DFT results

When Ge<sub>5</sub>SiN<sub>8</sub> (space group R-3m, no. 166) (under biaxial strain of -2.4% in the (0001) plane) is calculated with DFT (PBEsol), the E<sub>strain</sub> is 23.31 meV per atom and the ⟨σ<sub>∥</sub>⟩ (tension positive) is -16.78 GPa.
We ran PBE+D3(BJ) on W<sub>3</sub>NbS<sub>7</sub>Se (space group Pm, no. 6) and found that its distance from tungsten to the closest atom in its first coordination shell is 2.404 Å and its longest W bond length in the first coordination shell is 2.539 Å.
When LiInPtSn (space group F-43m) is calculated with PET-MAD-S 1.6 (machine-learned potential) (remark: without LO-TO splitting), the ω<sub>max</sub>(Γ) is 288 cm-1.
We ran DFT-LDA on a sheet of Pb4Te3Se (remark: doubtful) and found that its ionisation energy is 4.95 eV.